First-principles data

With HSE06 ΔSCF on r2SCAN geometries, we obtain for Mg on Si's site next to P on Si's site in beta-Si3N4 [P63/m] (charge -1, atom: P with 4 N at 1.57 to 1.68 Å, part of the defect) (remark: such values missed their lab check, which had only other elements) a P 2p core-level binding energy shift relative to substitutional P on the Si site in charge state +1 of -1.43 eV.